Calculated properties

| crystal | case | theory | remark | ΔE_diss(0 K) [eV] |
|---|---|---|---|---|
| gas-phase dissociation CoCp(CNMe) → Co(CNMe) + Cp | CNMe: methyl isocyanide | PBE0-D3(BJ)//ωB97X-D3(BJ) | not checked against measurements | 3.80 |
| vapor-phase Ir(NH3) splitting into one iridium atom and NH3 | - | CCSD(T)//ωB97X-D3(BJ) | not checked against measurements | 1.05 |
| the gas-phase dissociation RuMe3 → RuMe2 + CH3 | - | B2GP-PLYP-D3(BJ)//ωB97X-D3(BJ) | not checked against measurements | 2.47 |
| the gas-phase dissociation MoCp(CO)2(NO) → MoCp(CO)(NO) + CO | - | B2GP-PLYP-D3(BJ)//ωB97X-D3(BJ) | not checked against measurements | 2.32 |
| gas-phase dissociation AsMe2(NCO) → AsMe(NCO) + CH3 | - | r²SCAN-D4//ωB97X-D3(BJ) | not checked against measurements | 2.47 |
| the gas-phase dissociation SiBr(NMe2)3 → Si(NMe2)3 + Br | - | PBE0-D3(BJ)//ωB97X-D3(BJ) | not checked against measurements | 4.30 |
| gas-phase TiBr4 fragmenting into TiBr3 and atomic bromine | - | r²SCAN-D4//ωB97X-D3(BJ) | not checked against measurements | 3.52 |
| gas-phase NbF2Cl3 fragmenting into NbFCl3 and atomic fluorine | - | ωB97M-V//ωB97X-D3(BJ) | not checked against measurements | 4.65 |
| gas-phase dissociation InH(NMe2) → InH + NMe2 | - | CCSD(T)//ωB97X-D3(BJ) | not checked against measurements | 1.10 |
| dissociation of gaseous MoO(NH2)2 into MoO(NH2) and NH2 | - | PBE0-D3(BJ)//ωB97X-D3(BJ) | not checked against measurements; a ground state's spin is unsure | 3.43 |
| gas-phase dissociation triazole → C2H2N3 (SMILES C1=NC=N[N]1) + H | parent molecule: 1,2,4-triazole | ωB97M-V//ωB97X-D3(BJ) | not checked against measurements | 4.63 |
| gas-phase GaH2Cl fragmenting into GaHCl and atomic hydrogen | - | r²SCAN-D4//ωB97X-D3(BJ) | not checked against measurements | 3.20 |
| gas-phase diatomic YO dissociating to Y + O | - | CCSD(T)//ωB97X-D3(BJ) | not checked against measurements; an atom's spin-orbit lowering may be too small | 7.15 |
| gas-phase dissociation HfCp2Cl → HfCpCl + Cp | - | PBE0-D3(BJ)//ωB97X-D3(BJ) | not checked against measurements; a ground state's spin is unsure | 4.54 |
| gas-phase AgCl(NH3) fragmenting into Ag(NH3) and atomic chlorine | - | PBE0-D3(BJ)//ωB97X-D3(BJ) | not checked against measurements | 4.12 |
| gas-phase GeCl(NH2)2 fragmenting into Ge(NH2)2 and atomic chlorine | - | B2GP-PLYP-D3(BJ)//ωB97X-D3(BJ) | not checked against measurements | 1.99 |
| gas-phase dissociation Zr(CH2Ph)Cl3 → Zr(CH2Ph)Cl2 + Cl | - | ωB97M-V//ωB97X-D3(BJ) | not checked against measurements | 4.77 |
| gas-phase dissociation MeCH=NH → CH3CHN + H | parent molecule: ethanimine | CCSD(T)//ωB97X-D3(BJ) | not checked against measurements | 3.80 |
| gas-phase diatomic VCl dissociating to V + Cl | - | PBE0-D3(BJ)//ωB97X-D3(BJ) | not checked against measurements; a ground state's spin is unsure | 4.68 |
| gas-phase dissociation Si(OMe)4 → Si(OMe)3 + OCH3 | - | ωB97M-V//ωB97X-D3(BJ) | not checked against measurements | 5.35 |
| gas-phase dissociation TaEtCl3 → TaCl3 + C2H5 | - | r²SCAN-D4//ωB97X-D3(BJ) | not checked against measurements; a ground state's spin is unsure | 2.57 |
| gas-phase dissociation Co(CO)(NO)(NCMe) → Co(CO)(NCMe) + NO | NCMe: acetonitrile | B2GP-PLYP-D3(BJ)//ωB97X-D3(BJ) | not checked against measurements; the double hybrid and the other functionals disagree; spin-contaminated | 0.71 |
| gas-phase dissociation mmp → CH3OCH2C(O)CH3 + CH3 | parent molecule: 1-methoxy-2-methyl-2-propoxyl radical | CCSD(T)//ωB97X-D3(BJ) | not checked against measurements | 0.18 |
| gas-phase dissociation SiMe2I → SiMe2 + I | - | B2GP-PLYP-D3(BJ)//ωB97X-D3(BJ) | not checked against measurements | 2.42 |
| the gas-phase dissociation GaClBr → GaBr + Cl | - | PBE0-D3(BJ)//ωB97X-D3(BJ) | not checked against measurements | 2.16 |
| the gas-phase dissociation SnH3(SH) → SnH3 + SH | - | ωB97M-V//ωB97X-D3(BJ) | not checked against measurements | 3.09 |
| the gas-phase dissociation CF3O → COF2 + F | parent molecule: trifluoromethoxy radical | r²SCAN-D4//ωB97X-D3(BJ) | not checked against measurements | 1.23 |
| the gas-phase dissociation MoCl4(NCMe) → MoCl3(NCMe) + Cl | NCMe: acetonitrile | PBE0-D3(BJ)//ωB97X-D3(BJ) | not checked against measurements | 3.43 |
| gas-phase dissociation Cu(hfac)(vtms) → Cu(hfac) + SiMe3(vinyl) | hfac: hexafluoroacetylacetonato, vtms: vinyltrimethylsilane | r²SCAN-D4//ωB97X-D3(BJ) | not checked against measurements | 2.26 |
| gas-phase dissociation MgCl(OSiMe3) → Mg(OSiMe3) + Cl | - | B2GP-PLYP-D3(BJ)//ωB97X-D3(BJ) | not checked against measurements | 4.70 |
| the gas-phase dissociation Zr(NMe2)(OH) → Zr(NMe2) + OH | - | B2GP-PLYP-D3(BJ)//ωB97X-D3(BJ) | not checked against measurements; a ground state's spin is unsure | 5.45 |
| the gas-phase dissociation YFCl2 → YCl2 + F | - | ωB97M-V//ωB97X-D3(BJ) | not checked against measurements | 6.83 |